DFT results

Calculations on the CH3* + O* → CH2* + OH* step on the (100) surface of Ir with RPBE//rev-vdW-DF2 (remark: not checked against measurements) yield a surface reaction energy ΔE, each adsorbate in its own cell of -0.43 eV.

Calculations on the reaction Al(CH3CH(CH2)CH3)F2* → Al(CH3CH(CH2)CH3)F* + F* on Al/Ru-terminated RuAl(110) with r²SCAN+rVV10//rev-vdW-DF2 (remark: this method puts whole depositions too far uphill; the slab's lower magnetic state isn't used) yield a surface reaction energy ΔE, each adsorbate in its own cell of 0.55 eV.

With optB88-vdW//rev-vdW-DF2, we obtain for the dissociation of adsorbed CH3OH into adsorbed CH2OH and H on Ru(0001) with 1.3 preadsorbed Cp ligands per nm² (1.59 nm² cell) (remark: not checked against measurements) a surface reaction energy ΔE, each adsorbate in its own cell of -0.11 eV.

Calculations on the Langmuir–Hinshelwood step acac(a) + HCOOH(a) → Hacac(a) + HCOO(a) over Pt(111) (Hacac: acetylacetone (enol), acac: acetylacetonate) with optB88-vdW//rev-vdW-DF2 (remark: not checked against measurements) yield a surface reaction energy ΔE, each adsorbate in its own cell of -0.39 eV.

Calculations on CH3CHCH* dissociation to CH3CCH* + H* on the Ti5Si3(0001) surface exposing both Si and Ti with RPBE//rev-vdW-DF2 (remark: not checked against measurements; the program warned about an electronic state) yield a surface reaction energy ΔE, each adsorbate in its own cell of -1.85 eV.

Calculations on the reaction C2H5* → C2H4* + H* on Al/Cu-terminated η2-CuAl(001) (axes b < c < a) with r²SCAN+rVV10//rev-vdW-DF2 (remark: not checked against measurements) yield a surface reaction energy ΔE, each adsorbate in its own cell of 0.28 eV.

With rev-vdW-DF2//r²SCAN+rVV10, we obtain for the reaction H* + H* → H2(g) (recombinative desorption) at two bonded surface atoms (Al-H and As-H) on GaAs (110) surface, otherwise clean (1.35 nm² cell) (remark: not checked against measurements) a ΔE_rxn (separated products) of 0.17 eV, a reaction energy with products still adsorbed of 0.11 eV and an energy needed to release the adsorbed product into the gas phase of 0.06 eV.

With HSE06-D3(BJ)//r²SCAN+rVV10 with a ωB97M-V cluster correction, we obtain for the reaction Ga(CH3)2* + H* → GaCH3* + CH4(g) (elimination from an adsorbed fragment; the group's CH3 leaves with the other site's H, and its Ga atom bonds to that site) at two bonded surface atoms (Si-Ga(CH3)2 and Si-H) on otherwise H-terminated Si(110) (1.25 nm² cell) (remark: not checked against measurements) a reaction energy ΔE with the products at infinite separation of 1.17 eV, a reaction energy with the products still adsorbed of 1.02 eV and an energy change on desorption of the product molecule (adsorbed → gas) of 0.16 eV.

With r²SCAN+rVV10, we obtain for the reaction PH* → P* + H* (decomposition of an adsorbed fragment; the group's H moves to a surface Ge atom that is bonded to its site) bridging neighbouring atoms of two dimers in one row (Ge and Ge) on otherwise bare Ge(001)-(2×1) (2.56 nm² cell) (remark: not checked against measurements; the surface rearranged as it relaxed) a reaction energy into the product at the optimal site identified of -0.26 eV.

With RPBE//rev-vdW-DF2, we obtain for *HCOOH → *CHOH + *O on Mo(321) predosed with bromine to 6.3 atoms nm⁻² (1.11 nm² cell) (remark: not checked against measurements) a surface reaction energy ΔE, each adsorbate in its own cell of -1.22 eV.

With PBE0-D3(BJ) on r²SCAN+rVV10 geometries, we obtain for the reaction Zn-O + HCl → Zn-Cl + H-O of one molecule with one Zn-O bond in glassy ZnSnO3 (lowest found in a search over such bonds) (remark: the same calculation in r2SCAN+rVV10 missed its lab check on reaction energies; a learned potential made the glass; the search is unsure in glasses with a metal; includes a lasting rearrangement of the glass) a net reaction energy E_rxn (reference: molecule in vacuum and empty glass matrix, negative values favorable) of -0.80 eV.

Calculations on the reaction Si-O + H2S → Si-SH + H-O of one molecule with one Si-O bond in organosilicate glass (SiCOH) with one methyl group to three Si (modelled as Si30C10O55H30) (at one 1.63 Å bond picked for a low product, with the attacked Si bonded to 3 O and 1 C, and the leaving O to 2 Si at an angle of 151° to the bond) with PBE0-D3(BJ) on r²SCAN+rVV10 geometries (remark: the same calculation in r2SCAN+rVV10 missed its lab check on reaction energies; the glass is a bond-switching model) yield a net reaction energy E_rxn (reference: molecule in vacuum and empty glass matrix, negative values favorable) of -0.14 eV.

With optB88-vdW//rev-vdW-DF2, we obtain for Al–N(CH3)2 bond cleavage in Al(N(CH3)2)(C2H5)* to Al(C2H5)* + N(CH3)2* on the Al-terminated (110) surface of D023-ZrAl3 (remark: this method puts whole depositions too far uphill) a surface reaction energy ΔE, each adsorbate in its own cell of -0.03 eV.

With rev-vdW-DF2, we obtain for the CH3CH* + O* → CH3C* + OH* step on the (100) surface of Rh (remark: not checked against measurements) a surface reaction energy ΔE, each adsorbate in its own cell of -0.84 eV.

Calculations on bond cleavage in adsorbed CH3C(CH2)CH3 yielding CH3C(CH)CH3* + H* on the Mo/Si termination of tetragonal MoSi2(110) with optB88-vdW//rev-vdW-DF2 (remark: not checked against measurements) yield a surface reaction energy ΔE, each adsorbate in its own cell of 0.18 eV.

With r²SCAN+rVV10, we obtain for the reaction SiH4 → SiH3* + H* (dissociative adsorption) on clean Ta(110) (1.23 nm² cell) (remark: not checked against measurements; other bonds change too) a reaction energy ΔE, separated reactants → product of -4.36 eV.